Crystal, Space group, Case, Functional, Remark, Result
zinc-blende GaAs, F-43m, Be on Ga's site next to Zn on Ga's site, DFT (r2SCAN), -, "energy of the lowest-lying structure found with net charge -2 and pair distance 5.67 Å, referenced to the closest pair -0.08 eV"
α-silver gallate, R-3m, H interstitial, DD-RSH-CAM, -, charge-state transition level (+/0) referenced to the VBM 2.60 eV; charge-state transition level (+/0) under the CBM 0.04 eV
Sr2.2Ba0.8V2O8, R-3m, random solid solution, hybrid DFT (HSE06), "The cell didn't keep the structure that is given, since the atoms of one kind of site moved 0.18 Å together, so its values are those of a distorted form", calculated VBM–CBM gap 5.3 eV
α-PbO2-type germanium(IV) oxide, -, Tb-on-Ge substitution, r2SCAN with HSE06 band edges, further charges may be stable, number of unpaired spins in the 0 charge state (4f electrons not counted) 1; number of unpaired spins in the -1 charge state (4f electrons not counted) 0.00
ordered Mg0.75Cd0.25Te, P-4m2, "Mg antisite on the Cd site, under the most favorable growth conditions for the defect", r2SCAN+rVV10 with HSE06 band edges, -, "defect formation energy ΔHD,q (q = +2, EF = EV) 0.70 eV; defect formation energy ΔHD,q (q = 0, EF = EV) -0.03 eV"
Zr8Co2IrCu, C222, "(110) slab, Zr-terminated, with Zr2CoIr beneath", DFT (r2SCAN), -, E_vac − EF 3.8 eV
Ca4PtZn3, Pmm2, "(010) surface, ending in Ca2Zn2 over Ca2PtZn", DFT (r2SCAN), -, E_vac − EF 3.0 eV
SrCaPdO3, C2/m, "neutral Pd-site vacancy, Pd-rich growth conditions", DFT (r2SCAN), -, formation energy without structural relaxation 3.14 eV
HfMnAl, P6_3/mmc, random solid solution, DFT (r2SCAN), -, mean nearest-neighbor Hf–Mn bond distance 3.03 Å; mean nearest-neighbor Hf–Al bond distance 3.05 Å; average NN distance d(Mn–Mn) 2.57 Å; mean nearest-neighbor Mn–Al bond distance 2.61 Å; average NN distance d(Al–Al) 2.66 Å
strontium zinc niobate, P-3m1, "(01-11) slab, ZnNb2O6-terminated, with Sr3O3 beneath, from the bulk band edges", DFT (r2SCAN), -, EA 3.0 eV
BaMg5As4, P-3m1, La-on-Ba substitution, hybrid DFT (HSE06), -, charge-state transition level (+/0) referenced to the VBM 1.37 eV; charge-state transition level (+/0) under the CBM 0.02 eV
BiGaO3, Pcca, "O vacancy, site 4c at 0 0.36 0.25, in the growth that favours it most", r2SCAN with HSE06 band edges, "further charges may be stable; The perfect crystal gains by a distortion that a defect or a carrier set off in another calculation, so it is probably unstable at 0 K, and these numbers are for the undistorted form", formation energy ΔEf with the Fermi level at the center of the bandgap -0.26 eV
TeSe2, R-3m, "Cu interstitial, under the most favorable growth conditions for the defect", r2SCAN+rVV10 with HSE06 band edges, -, "defect formation energy ΔHD,q (q = +3, EF = EV) 0.23 eV; defect formation energy ΔHD,q (q = +2, EF = EV) 0.14 eV; defect formation energy ΔHD,q (q = +1, EF = EV) 0.10 eV; defect formation energy ΔHD,q (q = 0, EF = EV) 0.51 eV"
Zr5Ir3, P6_3/mcm, "neutral Zr-site vacancy, 4d position, fractional coordinates 1/3, 2/3, 0, zirconium-rich environment", DFT (r2SCAN), -, formation energy without structural relaxation 2.44 eV; change in net magnetic moment 0.0 Bohr magnetons
Sr2ScGaO5, Ima2, Sc vacancy, r2SCAN with HSE06 band edges, -, unpaired electron count at charge -2 1; unpaired electron count at charge -3 0.00
4H-SiC, P63mc, As on Si's site next to P on Si's site, DFT (r2SCAN), -, metastable charge-state transition level (2+/+) referenced to the VBM 2.32 eV; metastable charge-state transition level (+/0) referenced to the VBM 2.39 eV
BiCmCl6, C2, -, r2SCAN+rVV10, -, volume 31 Å3/atom
BaMg3TiN4, Cm, "La on Ba's site, in the growth that favours it most", r2SCAN with HSE06 band edges, further charges may be stable, "defect formation energy ΔHD,q (q = +1, EF = EV) -1.89 eV"
ZnSeO4·H2O, C2/c, "(010) slab, terminated by a half-occupied layer of Zn, with 2 O beneath, from the bulk band edges", hybrid DFT (HSE06), -, ionization energy 9.5 eV
BaHI3O9, P2_1/c, "F-on-O substitution, defect on 4e at 0.34, 0.7, 0.74, at the chemical potentials of the phases the host would decompose to", r2SCAN with HSE06 band edges, -, "defect formation energy ΔHD,q (q = +1, EF = EV) -1.36 eV; defect formation energy ΔHD,q (q = 0, EF = EV) 1.57 eV; defect formation energy ΔHD,q (q = -1, EF = EV) 4.02 eV"
4H-zinc monosulfide, -, Zn self-interstitial, hybrid DFT (HSE06), further charges may be stable, "ZPL (h⁺ capture at q = +1) 2.32 eV; relaxation energy E_rel (hole capture, initial charge +1) 0.82 eV; peak photon energy emitted if hole capture by the +1 charge state is radiative 1.50 eV; emission FWHM at 300 K for hole capture in charge state +1 0.50 eV"
ScIr3Si7, R-3c, "(0001) surface, ending in half a plane of Sc over 3 Si", DFT (r2SCAN), -, change in distance of the outermost Sc atoms from the slab midplane on relaxation -0.42 Å
elemental silicon, -, "O diffusing interstitially, diamond-cubic, q=0", hybrid DFT (HSE06), "At the highest saddle the closed shell isn't the lowest electronic state; In earlier runs, with structures that HSE06 relaxed itself, its barrier was 2.77 eV, so r2SCAN's may not suit this or the later methods", Em (3D) 2.87 eV
wurtzite GaN, P63mc, Fe on Ga's site next to interstitial N, DFT (r2SCAN), -, charge-state transition level (2+/+) referenced to the VBM -0.16 eV; charge-state transition level (+/0) referenced to the VBM 1.03 eV; charge-state transition level (0/-) referenced to the VBM 2.33 eV
Sc3RhC4, Immm, "(001) slab, Sc-terminated, with 2 C beneath", DFT (r2SCAN), -, change in distance of the outermost Sc atoms from the slab midplane on relaxation -0.12 Å
AgCuGa2Te2Se2, C2, "Te-site vacancy, under the most favorable growth conditions for the defect", r2SCAN+rVV10 with HSE06 band edges, -, "defect formation energy ΔHD,q (q = +2, EF = EV) 1.70 eV; defect formation energy ΔHD,q (q = +1, EF = EV) 2.35 eV; defect formation energy ΔHD,q (q = -2, EF = EV) 3.36 eV"
HfSiO4, I41/amd, Al on Si's site next to Si on Hf's site, PBE0, Al_Si–Si_Hf(+1) can rearrange into a lower defect; Al_Si–Si_Hf can rearrange into a lower defect; the host may rearrange around Al_Si–Si_Hf(+1); the host may rearrange around Al_Si–Si_Hf(+2), charge-state transition level (2+/+) referenced to the VBM 0.60 eV
SrGa3AlO7, C2/c, random solid solution, DFT (r2SCAN), -, volume 14 Å3/atom
YAG (yttrium aluminium garnet), Ia-3d, Ru-on-Y substitution, r2SCAN with HSE06 band edges, -, zero-phonon energy for electron capture at a centre of charge +1 3.72 eV; reorganisation energy λ for electron capture by a centre of charge +1 1.26 eV; mean phonon energy ħω for electron capture at q = +1 62 meV; Huang–Rhys factor (lower bound) for electron capture in the +1 charge state 20.3; classical barrier for electron capture by multiphonon emission at a center of charge +1 1.20 eV; emission maximum assuming radiative electron capture by a center of charge +1 2.46 eV
Ba3Pd20O40, Cm, -, DFT (r2SCAN), -, magnetization 0.089 T; spin polarization at the Fermi level 89 %
CoRhSi, Pnma, random alloy, DFT (r2SCAN), -, energy of mixing 23.6 meV/atom; interaction parameter of mixing Ω_mix 0.142 eV per shared site; net magnetic spin moment μ_spin 0.40 μ_B/atom; density 8.72 g/cm^3; excess volume over the linear Vegard interpolation between end members 2.8 %
SrCuSbOSe2, P21/m, V on Cu's site, r2SCAN with HSE06 band edges, further charges may be stable, unpaired electron count at charge -4 4